First-principles data

| compound | case | method | remark | solution energy (from the free gas, negative if bound) [eV] |
|---|---|---|---|---|
| amorphous SiO2 network | one CH4 molecule, at one cell's lowest site, centred 3.51 Å from the nearest atom of the undisturbed glass, closest contact H to O 2.87 Å | rev-vdW-DF2 on r2SCAN+rVV10 geometries | not checked against measurements; a learned potential made the glass | -0.39 |